First-principles data

We ran DFT (PBE) on a 2D slab of Mo2SeSTe2 (remark: doubtful: the cell and its end members may not have kept one structure) and found that its energy of mixing from MoSTe and MoSeTe as such sheets is -2.750 meV/atom.